Calculated properties

Compound  Symmetry  Case  Method  Surface energy [J/m²]
Cu₇Ge  P-6m2  (20-21) slab  r2SCAN meta-GGA  1.4
AgMnF4  P21/c  (10-1) surface  r2SCAN+U  0.5
ZnV2O4  Fd-3m  (310) surface  r2SCAN meta-GGA  1.7
SnVO₄  I4₁md  (100) slab  r2SCAN meta-GGA  0.7
MoB₃ (molybdenum triboride)  R-3m  (01-12) slab  DFT (PBEsol)  3.0
rhombohedral Bi2Se3  R-3m  (01-15) surface  r2SCAN+rVV10  0.4
Ti₃GeO₈  C222  (110) slab  r2SCAN meta-GGA  1.0
Ag₂MgSiSe₄  Pc  (110) slab  r2SCAN meta-GGA  0.3
Au6InAl2  I4/mmm  (112) surface  r2SCAN+rVV10  0.9
brannerite cadmium metavanadate  -  (20-1) slab  r2SCAN meta-GGA  0.7
Ti₃SnN₂  P6₃/mmc  (10-12) slab  r2SCAN meta-GGA  1.3
Sc₂Pd₂In  P4₂/mnm  (111) slab  r2SCAN meta-GGA  1.4
FeSi-type rhenium monosilicide  -  (111) slab  DFT (PBEsol)  2.6
CuMg₂InS₄  Pmn2₁  (110) slab  r2SCAN meta-GGA  0.5
Zr2TaGe2  P4/mbm  (111) surface  r2SCAN meta-GGA  2.1
SiBr₂Cl₂ (dibromodichlorosilane)  C2/c  (31-2) slab  r2SCAN+rVV10  0.1
K₃In₂Te₄  Pnnm  (010) slab  r2SCAN meta-GGA  0.2
OsSb  P6₃/mmc  (21-30) slab  r2SCAN meta-GGA  1.3
FeCo₆Ge  P-6m2  (20-21) slab  r2SCAN meta-GGA  1.9
CaRu₂O₆  P-31m  (11-22) slab  r2SCAN meta-GGA  1.0
TmAuW₂O₈  P2/c  (010) slab  r2SCAN meta-GGA  0.1
BaSrLaBiO₆  P-1  (1-10) slab  r2SCAN meta-GGA  0.9
HgWO₄ (mercury tungstate)  C2/c  (111) slab  r2SCAN meta-GGA  0.4
Hf₂Ti₃Si₄  P4₁2₁2  (111) slab  r2SCAN meta-GGA  2.3